Simulation summary

Calculations on the (112) facet of intermetallic Mg5In2Ga in I4/mcm, no. 140 with DFT (LDA) yield a workfunction of 3.94 eV.
Calculations on the (134) surface of ScHfB4 in Immm with DFT-PBEsol yield a workfunction of 3.81 eV.
Calculations on the (0001) facet of barium platinum indium arsenide (Ba2PtIn2As3) in P-6m2, no. 187 with r2SCAN+rVV10 yield a workfunction of 4.53 eV.
With DFT (r2SCAN), we obtain for the (001) facet of lanthanum praseodymium iron nitride (LaPrFeN2) in Pnma, no. 62 a workfunction of 1.88 eV.
With DFT (r2SCAN), we obtain for the (10-14) facet of scandium tungsten carbide (ScWC2) in R-3m, no. 166 a workfunction of 3.75 eV.
With DFT-PBEsol, we obtain for the (211) facet of palladium mercury arsenide (PdHgAs) in I4/mmm, no. 139 a workfunction of 4.65 eV.
Calculations on the (010) facet of niobium gallium carbide (Nb3GaC) in Cmcm, no. 63 with DFT (r2SCAN) yield a workfunction of 4.56 eV.
With DFT (r2SCAN), we obtain for the (10-3) facet of barium copper gold telluride (BaCu3AuTe2) in P21/m, no. 11 a workfunction of 3.77 eV.
Calculations on the (103) surface of OsTe3 in Pnnm with r2SCAN+rVV10 yield a workfunction of 4.81 eV.
Calculations on the (111) surface of ScZr2N3 in P4/nmm with DFT (r2SCAN) yield a workfunction of 2.15 eV.
Calculations on the (01-13) facet of scandium aluminum carbide (ScAl2C2) in P-3m1, no. 164 with r2SCAN+D4 yield a workfunction of 3.36 eV.
With DFT-PBEsol, we obtain for the (113) facet of yttrium zinc arsenide (Y2ZnAs4) in P-4m2, no. 115 a workfunction of 4.31 eV.
With DFT (r2SCAN), we obtain for the (110) facet of lithium copper antimonide (LiCuSb) in F-43m, no. 216 a workfunction of 4.40 eV.
With DFT-PBEsol, we obtain for the (331) facet of ordered CaIn0.5Ga0.5 in Fm-3m, no. 225 a workfunction of 3.19 eV.
With DFT (r2SCAN), we obtain for the (001) facet of intermetallic ZrPd2 in I4/mmm, no. 139 a workfunction of 4.49 eV.
Calculations on the (110) facet of yttrium hafnium nitride (YHf2N3) in I4/mmm, no. 139 with DFT (r2SCAN) yield a workfunction of 1.70 eV.
With DFT-PBEsol, we obtain for the (01-12) facet of intermetallic TiWRe2 in R-3m, no. 166 a workfunction of 4.14 eV.
Calculations on the (10-10) facet of tantalum germanide (TaGe2) in P6222, no. 180 with DFT (r2SCAN) yield a workfunction of 4.27 eV.
With DFT (r2SCAN), we obtain for the (010) facet of intermetallic Gd2Mn2Ni5Cu3 in Cmc21, no. 36 a workfunction of 3.88 eV.
Calculations on the (101) facet of B1 Ge2 Os3 Sc3 in Pnma, no. 62 with DFT (r2SCAN) yield a workfunction of 3.42 eV.
Calculations on the (100) facet of intermetallic InPb4Bi in Amm2, no. 38 with DFT (r2SCAN) yield a workfunction of 3.90 eV.
In experiments on Zr (P63/mmc), the work function is 4.2 eV. With r2SCAN+D4, we obtain for the (01-12) surface of Zr in R-3m a workfunction of 3.92 eV.
Calculations on the (104) facet of intermetallic TaMo3 in P4/nmm, no. 129 with DFT (r2SCAN) yield a workfunction of 4.54 eV.
With DFT (r2SCAN), we obtain for the (201) facet of scandium sulfide (Sc3S4) in C2/m, no. 12 a workfunction of 4.01 eV.
With DFT (r2SCAN), we obtain for the (010) facet of barium palladium antimonide (BaPd4Sb3) in Cmcm, no. 63 a workfunction of 4.53 eV.
Calculations on the (210) surface of B2 FeCo in Pm-3m with DFT (r2SCAN) yield a workfunction of 4.34 eV.
Calculations on the (110) facet of calcium nickel hydride (CaNiH3) in Pm-3m, no. 221 (no spin) with DFT (r2SCAN) yield a workfunction of 3.39 eV.
With DFT (r2SCAN), we obtain for the (131) surface of MgHf2N3 in C2/m a workfunction of 2.04 eV.
With r2SCAN+rVV10, we obtain for the (110) facet of iridium telluride (IrTe3) in Pca21, no. 29 a workfunction of 4.81 eV.
Calculations on the (10-10) facet of intermetallic ZrNb5 in P-3m1, no. 164 with r2SCAN+rVV10 yield a workfunction of 3.78 eV.
With r2SCAN+rVV10, we obtain for the (11-22) facet of intermetallic Au2Bi3 in P63/mmc, no. 194 a workfunction of 4.15 eV.
With DFT (r2SCAN), we obtain for the (111) facet of osmium germanide (OsGe2) in C2/m, no. 12 a workfunction of 4.84 eV.